Formula  Space group  Case  Functional  Remark  Result
aqueous cleavage of the Si-O bond of Si(OH)3-OB(OH)3⁻ (a cluster model of borosilicate glass) by F⁻  -  associative attack at 1 molar etchant, with 3 more water molecules included explicitly  r²SCAN-D4/SMD//B3LYP-D4  this method missed its lab check; in ωB97M-V/SMD it lies below a neighboring minimum, so is no barrier from that side; continuum solvation is poor at so high a charge  Gibbs energy ΔG of transition state 2 (transfer of hydrogen) relative to the infinitely separated reactants at 25 °C 57.2 kJ/mol
O vacancy near the interface of Hf₀.₅Zr₀.₅O₂ on SiO₂ on Si(001)  -  0.4 Å into the amorphous SiO2 from interface 3, the second interface of SiO2 with Hf0.5Zr0.5O2, at a site bonded to 1 Hf + 1 Si + 1 Zr  HISS  one site in one model; not converged with the cell's size; the same calculation in HSE06 missed its lab check  effective U for charge state +1 -2.19 eV
Si-I  -  boron on a lattice site paired with aluminum on a lattice site (B_Si–Al_Si), charge -1, spin 1/2, about C3v symmetry, nucleus: Si with 4 Si at 2.36 to 2.37 Å, 6.11 Å from the atom with the most spin, mean of 3 alike  r²SCAN on HSE06 geometries  probably depends on the cell's size; the isotropic part lacks core polarization  Si-29 contact hyperfine constant -5.08 MHz; anisotropic part b of the silicon-29 hyperfine interaction (where A∥ = a + 2b) -2.66 MHz
amorphous InGaZnO_x (In/Ga/Zn molar ratio 1/1/2)  -  O atom (neighbours In at 2.03 Å (which has 5 O), In at 2.06 Å (4 O), Zn at 2.06 Å (5 O); 3.49 Å from the defect) at an O vacancy holding one H (charge 0; as H on metal; the missing O was bonded to 1 In and 2 Zn; nearest metals Zn at 1.8 Å, Zn at 2.2 Å, Zn at 2.8 Å, In at 3.0 Å and Zn at 3.3 Å)  LAK on r²SCAN geometries  not checked against measurements; a learned potential made the glass; it may ionize in a larger cell; this form is never the stable one in HSE06  A_iso(¹⁷O) -75.0 MHz; ¹⁷O hyperfine coupling A_xx (smallest-magnitude principal value) -59.0 MHz; ¹⁷O hyperfine principal value (intermediate in magnitude) -60.0 MHz; ¹⁷O hyperfine tensor eigenvalue of greatest magnitude -106 MHz
cubic TaN  Fm3̄m  random substitution of tantalum by silicon, Ta-site fraction 12%, overall site fraction 5.8/100, no phonons, direction-averaged  r²SCAN + Kubo-Greenwood on PBEsol geometries  not checked against measurements; the perfect host distorts too; part may come from the host's own distortion; many defects may have changed form on relaxing  electrical resistivity in the T → 0 limit 133 μΩ-cm; residual electrical resistivity normalized by defect concentration 23 μΩ cm per % of sites
substitutional hydrogen on an oxygen site, H_O, in amorphous indium gallium zinc oxide (In:Ga:Zn = 2:1:1)  -  average over sites  HISS + transition-state theory with r²SCAN prefactors  a learned potential made the glass; not checked against measurements  log₁₀ Γ (Γ in s⁻¹), minimum-barrier hop from metal-bonded H to hydroxyl, charge +1, T = 100 °C -5.7; log₁₀ Γ (Γ in s⁻¹), minimum-barrier hop from metal-bonded H to hydroxyl, charge +1, T = 250 °C -0.4; log₁₀ Γ (Γ in s⁻¹), minimum-barrier hop from metal-bonded H to hydroxyl, charge +1, T = 400 °C 2.7
one Mn atom on a free-standing h-BN sheet, one layer thick, with a 21.8° grain boundary built from 5-7 dislocation cores with N-N bonds  -  -  HSE06+rVV10 on r²SCAN+rVV10 geometries  not checked against measurements  activation energy for penetration of the sheet from its lowest-energy site 1.87 eV
OH-terminated α-cristobalite SiO₂(101), 4.9 single SiOH/nm²  -  reaction O-InMe2* + O3 → O-InMe(OOOMe)* (oxidant's insertion; following O-H* + InMe3 → O-InMe2* + CH4; the grafted In is bonded to one O and one OH of the surface), in-plane supercell area 1.63 nm²  transition-state theory on HSE06-D3(BJ)//r²SCAN+rVV10  not checked against measurements; one determinant describes ozone poorly; the surface has already gained unpaired spins  log10 of the rate coefficient in s⁻¹ for crossing the barrier out of the adsorbed state at 100 °C 11.6; log10 of the rate coefficient in s⁻¹ for crossing the barrier out of the adsorbed state at 200 °C 11.8; log10 of the rate coefficient in s⁻¹ for crossing the barrier out of the adsorbed state at 300 °C 12.0; log10 of the rate coefficient in s⁻¹ for crossing the barrier out of the adsorbed state at 400 °C 12.1